rev-vdW-DF2 predicts that the band of the O-H stretch of OH bonded to Hf (the higher in wavenumber of 2 such; one mode per cell) at the reacting site after the step O-H* + O-Hf(OH)3* → (O)2Hf(OH)2* + H2O (earlier: HfCl4 binds at O-H and loses Cl as HCl, then H2O replaces the grafted group's Cl with OH, releasing HCl (three times)) on amorphous SiO2 with 4.1 OH per nm² (1.5 nm² cell) (remark: such values missed their lab check in r2SCAN+rVV10; one small patch, and a learned potential made the glass; the product may have lower forms) has a harmonic frequency of 3804 cm-1.

r2SCAN+rVV10 gives a loss peak (mostly the O-H stretch of weakly hydrogen-bonded OH bonded to two Hf) in the infrared difference spectrum (after less before, reacting groups only, field normal to the surface, 20 cm-1 line width) of the step O-H* + (O)2HfCl2* → (O)3HfCl* + HCl (earlier: HfCl4 binds at O-H and loses Cl as HCl, then the grafted group loses Cl as HCl to another O-H; one surface proton had also moved) on hydroxylated m-HfO2(001) surface at a bridging OH coverage of 7.6 nm⁻² (cell area 1.1 nm²) (remark: such values missed their lab check in r2SCAN+rVV10; the product may have lower forms) a harmonic frequency of 3789 cm-1.

GGA-PBEsol gives the band of the bend of CH bonded to two C and Hf (the 5th highest in wavenumber of 6 such; 6 modes per cell) at the reacting site after the step Si-H* + Hf(MeCp)2Me(OMe) → Si-Hf(MeCp)2(OMe)* + CH4 on 2×1-reconstructed (100) face of silicon with one hydrogen atom chemisorbed on every dimer atom (cell area 1.2 nm²) (remark: the product may have lower forms) an ω_harm (intensity-weighted mean) of 797 cm-1.

GGA-PBEsol predicts that the band of the wag of CH2 bonded to C and Ru (one mode per cell) at the reacting site after the step Pt(MeCp)Me3 → C9H15Pt* + H* (Pt(MeCp)Me3 dissociates at a C-H bond of the ring's methyl) on pristine Ru(0001) (cell area 1.0 nm²) (remark: such values missed their lab check in r2SCAN+rVV10; the product may have lower forms) has a harmonic frequency of 897 cm-1.

PBEsol at r2SCAN's lattice predicts that a Mn–B defect pair (Mn(Ga)–B(Ga)) in wurtzite GaN (charge 0, C1 symmetry, local vibrational mode: the 2nd highest of 9) (remark: may lie within the host's longitudinal optical band) has a harmonic vibrational frequency of 740 cm-1.

rev-vdW-DF2 predicts that the band of the bend of OH bonded to Ga and In (mixed with the bend of OH bonded to two Zn; the 3rd highest in wavenumber of 4 such; one mode per cell) at the reacting site after the step O-H* + O-WF5* → (O)2WF4* + HF (earlier: WF6 binds at O-H and loses F as HF) on amorphous InGaZnO4 surface model (OH coverage = 6.9 nm⁻²) (cell area 1.2 nm²) (remark: such values missed their lab check in r2SCAN+rVV10; one small patch, and a learned potential made the glass; the product may have lower forms) has a harmonic frequency of 897 cm-1.

RPBE at r2SCAN's lattice predicts that a F–Sc defect pair (F(i)–Sc(Si)) in 4H-CSi (4H polytype, charge 0, C1 symmetry, local vibrational mode: the only one, mainly a stretch of C-F) has a harmonic vibrational frequency of 987 cm-1.

r2SCAN+rVV10 predicts that the band of the skeletal bend at N bonded to two C, Ir and Ti (mixed with the skeletal bend at Ti bonded to three Ir and three N; the lower in wavenumber of 2 such; 2 modes per cell) at the reacting site after the step Ti(NMe2)4 → Ti(NMe2)3* + NMe2* on bare Ir(111) (1.0 nm² cell) (remark: such values missed their lab check in r2SCAN+rVV10; the product may have lower forms) has an ω_harm (intensity-weighted mean) of 473 cm-1 and a harmonic frequency with H replaced by D of 411 cm-1.

RPBE at r2SCAN's lattice predicts that a Zn–Si defect pair (Zn(Ga)–Si(Ga)) in zinc-blende AsGa (charge 0, Cs symmetry, local vibrational mode: the highest of 3) has a harmonic vibrational frequency (64-site supercell, single k-point) of 388 cm-1.

r²SCAN gives a H–F defect pair (H(i)–F(O)) in cubic O3Y2 (charge 0, C1 symmetry, local vibrational mode: the highest of 3) a harmonic vibrational frequency of 1232 cm-1, a harmonic vibrational frequency (80-site supercell, single k-point) of 1238 cm-1 and an ω_harm (defect H → D) of 880 cm-1.

GGA-PBEsol predicts that the band of the N-H stretch of hydrogen-bonded NH2 bonded to Si (the lower in wavenumber of 2 such; one mode per cell) at the reacting site after the step N-Hf(NH2)(NMe2)2* + NH3 → N-Hf(NH2)2(NMe2)* + HNMe2 (earlier: Hf(NMe2)4 binds at N-H and loses NMe2 as HNMe2, then NH3 replaces the grafted group's NMe2 with NH2, releasing HNMe2) on β-phase Si3N4 (0001) surface with areal densities of 6.0 NH2/nm² and 6.0 NH/nm² (cell area 1.5 nm²) (remark: such values missed their lab check in r2SCAN+rVV10; another conformer than in r2SCAN+rVV10; the product may have lower forms) has a harmonic frequency of 3117 cm-1.

GGA-PBEsol gives the band of the Al-O stretch of O bonded to Al and Hf (one mode per cell) at the reacting site after the step HfCl3* → HfCl2* + Cl* (earlier: HfCl4 dissociates at its bond to Cl) on clean alpha-Al2O3 (0001) (cell area 1.4 nm²) (remark: such values missed their lab check in r2SCAN+rVV10; other bonds also changed, which the equation doesn't show; the product may have lower forms; less sure, as it couples to atoms that were held) a harmonic frequency of 797 cm-1.